Relaxed structures from a DFT study of these cases:
- Ni in place of one Ti atom in the top plane of the Ti(0001) surface
- Ni in place of one Ti atom 2.2 Å below the Ti(0001) surface
- Ni in place of one Ti atom 4.5 Å below the Ti(0001) surface

They can include metastable forms, forms that only their symmetry keeps from distorting, and reference structures, such as a clean host or a free molecule. Many lattices were held, and may come from another functional. Learned potentials proposed many of the starting structures, and made any amorphous part.

A slab (1 Ni and 41 Ti atoms), relaxed in rev-vdW-DF2 with the first 14 atoms held:
42
Lattice="7.7096 0 0 -3.8548 6.6767 0 0 0 25" pbc="T T F"
Ti 6.058 0.318 5.5
Ti 1.101 1.272 5.5
Ti 3.855 2.225 5.5
Ti -1.101 3.179 5.5
Ti 1.652 4.133 5.5
Ti 4.405 5.087 5.5
Ti -0.551 6.041 5.5
Ti 4.406 0.636 7.805
Ti -0.551 1.59 7.805
Ti 2.203 2.543 7.805
Ti 4.956 3.497 7.805
Ti 0 4.451 7.805
Ti 2.753 5.405 7.805
Ti -2.203 6.359 7.805
Ti 1.097 1.284 10.136
Ti 3.858 2.209 10.14
Ti -1.103 3.175 10.135
Ti 1.668 4.134 10.14
Ti 4.395 5.093 10.138
Ti -0.549 6.044 10.142
Ti 6.059 0.307 10.154
Ti -0.557 1.572 12.44
Ti 2.211 2.538 12.429
Ti 4.943 3.512 12.417
Ti -0.006 4.433 12.409
Ti -2.201 6.366 12.41
Ti 4.436 0.647 12.451
Ti 2.741 5.417 12.524
Ti 1.629 4.118 14.744
Ti 4.424 5.08 14.748
Ti -0.536 6.047 14.738
Ti 1.097 1.287 14.778
Ti 3.851 2.273 14.813
Ti -1.16 3.155 14.77
Ti 6.091 0.262 14.87
Ni 2.902 4.956 16.667
Ti 4.391 0.599 16.934
Ti -0.505 1.591 16.948
Ti -0.007 4.441 16.889
Ti -2.182 6.341 16.916
Ti 2.218 2.462 17.011
Ti 4.99 3.429 17.01

A slab (1 Ni and 41 Ti atoms), relaxed in rev-vdW-DF2 with the first 14 atoms held:
42
Lattice="7.7096 0 0 -3.8548 6.6767 0 0 0 25" pbc="T T F"
Ti 6.058 0.318 5.5
Ti 1.101 1.272 5.5
Ti 3.855 2.225 5.5
Ti -1.101 3.179 5.5
Ti 1.652 4.133 5.5
Ti 4.405 5.087 5.5
Ti -0.551 6.041 5.5
Ti 4.406 0.636 7.805
Ti -0.551 1.59 7.805
Ti 2.203 2.543 7.805
Ti 4.956 3.497 7.805
Ti 0 4.451 7.805
Ti 2.753 5.405 7.805
Ti -2.203 6.359 7.805
Ti 3.838 2.209 10.136
Ti -1.075 3.174 10.114
Ti 1.653 4.128 10.127
Ti 6.019 0.36 10.159
Ti 1.102 1.253 10.168
Ti 4.434 5.11 10.154
Ti -0.558 6.048 10.181
Ti -0.528 1.637 12.42
Ti 2.212 2.63 12.429
Ti 4.968 3.416 12.365
Ti -0.032 4.473 12.397
Ti 2.751 5.422 12.354
Ti 4.327 0.6 12.521
Ti -2.151 6.36 12.534
Ni -0.535 6.015 14.6
Ti 6.187 0.409 14.687
Ti 1.174 1.391 14.726
Ti 4.256 4.998 14.659
Ti 3.809 2.251 14.754
Ti -1.189 3.439 14.796
Ti 1.466 4.382 14.839
Ti -2.034 6.127 16.543
Ti 4.41 0.347 16.601
Ti -0.469 1.699 16.836
Ti 2.192 2.638 16.894
Ti 4.972 3.497 16.929
Ti 2.772 5.471 16.924
Ti -0.01 4.437 17.309

A slab (1 Ni and 41 Ti atoms), relaxed in rev-vdW-DF2 with the first 14 atoms held:
42
Lattice="7.7096 0 0 -3.8548 6.6767 0 0 0 25" pbc="T T F"
Ti 6.058 0.318 5.5
Ti 1.101 1.272 5.5
Ti 3.855 2.225 5.5
Ti -1.101 3.179 5.5
Ti 1.652 4.133 5.5
Ti 4.405 5.087 5.5
Ti -0.551 6.041 5.5
Ti 4.406 0.636 7.805
Ti -0.551 1.59 7.805
Ti 2.203 2.543 7.805
Ti 4.956 3.497 7.805
Ti 0 4.451 7.805
Ti 2.753 5.405 7.805
Ti -2.203 6.359 7.805
Ti 6.055 0.345 10.115
Ti 3.857 2.229 10.131
Ti 4.431 5.079 10.136
Ti 1.086 1.22 10.157
Ti -1.083 3.187 10.17
Ti 1.619 4.146 10.157
Ti -0.549 6.029 10.181
Ti 4.409 0.595 12.394
Ti -0.6 1.585 12.423
Ti 2.188 2.532 12.358
Ti 4.879 3.46 12.43
Ti 2.818 5.455 12.363
Ti -0.036 4.494 12.543
Ti -2.133 6.318 12.515
Ni -0.545 6.065 14.595
Ti 0.947 1.334 14.697
Ti -1.248 3.175 14.736
Ti 1.804 4.041 14.661
Ti 4.404 5.035 14.746
Ti 5.867 0.106 14.798
Ti 3.725 1.929 14.843
Ti 0.112 4.712 16.541
Ti -1.965 6.495 16.607
Ti -0.702 1.599 16.846
Ti 2.125 2.52 16.927
Ti 4.861 3.442 16.891
Ti 2.743 5.417 16.929
Ti 4.416 0.626 17.307

A slab (1 Ni and 41 Ti atoms), relaxed in rev-vdW-DF2 with the first 14 atoms held:
42
Lattice="7.7096 0 0 -3.8548 6.6767 0 0 0 25" pbc="T T F"
Ti 6.058 0.318 5.5
Ti 1.101 1.272 5.5
Ti 3.855 2.225 5.5
Ti -1.101 3.179 5.5
Ti 1.652 4.133 5.5
Ti 4.405 5.087 5.5
Ti -0.551 6.041 5.5
Ti 4.406 0.636 7.805
Ti -0.551 1.59 7.805
Ti 2.203 2.543 7.805
Ti 4.956 3.497 7.805
Ti 0 4.451 7.805
Ti 2.753 5.405 7.805
Ti -2.203 6.359 7.805
Ti 3.792 2.218 10.116
Ti 1.674 4.194 10.116
Ti 4.443 5.04 10.114
Ti -0.551 6.041 10.096
Ti 6.098 0.377 10.177
Ti 1.029 1.279 10.18
Ti -1.071 3.116 10.18
Ti 4.325 0.681 12.36
Ni -0.556 1.598 12.413
Ti 2.096 2.62 12.397
Ti 4.95 3.375 12.398
Ti 0.073 4.504 12.362
Ti 2.866 5.472 12.398
Ti -2.197 6.276 12.359
Ti 5.981 0.512 14.624
Ti 0.974 1.134 14.617
Ti -0.914 3.169 14.63
Ti 3.747 2.194 14.704
Ti 1.664 4.257 14.702
Ti 4.49 5.03 14.699
Ti -0.552 6.054 14.745
Ti 2.086 2.542 16.743
Ti 5.019 3.423 16.746
Ti 2.795 5.525 16.743
Ti 4.425 0.656 16.885
Ti -0.553 1.605 16.893
Ti -0.006 4.447 16.888
Ti -2.223 6.39 16.877
